Calculated properties

Q: What does PBE give for a neutral O vacancy (3-fold site) in Hf3SnO8 (P-43m) (24-atom cell)?
A: The average nearest-neighbor outward relaxation at the defect site is 0.092 Å and the largest atomic shift in the host crystal is 0.590 Å.

Q: What does PBEsol give for a neutral Al vacancy in InGaAlAs3 (P3m1) (24-atom cell)?
A: The average nearest-neighbor outward relaxation at the defect site is -0.218 Å and the largest atomic shift in the host crystal is 0.343 Å.

Q: What does PBEsol give for a V_O[0] center (next to 2 Cr and 1 Ta) in CrTaO4 (chromium tantalate) (Cmmm, no. 65) (cell size N_atoms = 24)?
A: The average nearest-neighbor outward relaxation at the defect site is 0.136 Å and the largest atomic shift in the host crystal is 0.278 Å.

Task: estimate the PBEsol result for a neutral Zn-on-Pd antisite (next to 3 La, 3 Pd and 6 Zn) in LaYPd5Zn5 (P3m1) (36-atom cell).
Answer: average nearest-neighbor outward relaxation at the defect site -0.007 Å and largest atomic shift in the host crystal 0.072 Å

Q: What does PBEsol give for a neutral Ti-on-Pb antisite in Pb2HfTiO6 (Pmm2) (30-atom cell)?
A: The average nearest-neighbor outward relaxation at the defect site is -0.077 Å and the largest atomic shift in the host crystal is 0.687 Å.

Task: estimate the r2SCAN result for a V_O[0] center (site 1 of 3) in B-tantalum pentoxide (cell size N_atoms = 28).
Answer: average nearest-neighbor outward relaxation at the defect site -0.152 Å and largest atomic shift in the host crystal 0.213 Å

Q: What does PBE give for a V_S[0] center in galena (lead sulfide) (cell size N_atoms = 32)?
A: The average nearest-neighbor outward relaxation at the defect site is -0.056 Å and the largest atomic shift in the host crystal is 0.056 Å.

Task: estimate the PBEsol result for a V_Cd[0] center in CdZnSSe (P3m1, no. 156) (cell size N_atoms = 36).
Answer: average nearest-neighbor outward relaxation at the defect site -0.202 Å and largest atomic shift in the host crystal 0.210 Å

Q: What does PBEsol give for an Au_Cl[0] center in LiAuAsCl (Pmmn, no. 59) (cell size N_atoms = 32)?
A: The average nearest-neighbor outward relaxation at the defect site is 0.116 Å and the largest atomic shift in the host crystal is 0.691 Å.

Q: What does PBEsol give for a V_Ti[0] center in rutile titanium dioxide (cell size N_atoms = 24)?
A: The average nearest-neighbor outward relaxation at the defect site is 0.199 Å and the largest atomic shift in the host crystal is 0.543 Å.

Task: estimate the PBEsol result for an In_Al[0] center (site 2 of 2) in ScInAl2O6 (R3, no. 146) (cell size N_atoms = 40).
Answer: average nearest-neighbor outward relaxation at the defect site 0.161 Å and largest atomic shift in the host crystal 0.207 Å

Q: What does PBEsol give for a V_N[0] center (next to 1 Ge and 3 Mg) in MgGeN2 (magnesium germanium nitride) (P3m1, no. 156) (-2.25% biaxial epitaxial strain on (0001) (ordered-phase indexing), 36-atom simulation cell)?
A: The average nearest-neighbor outward relaxation at the defect site is -0.033 Å and the largest atomic shift in the host crystal is 0.093 Å.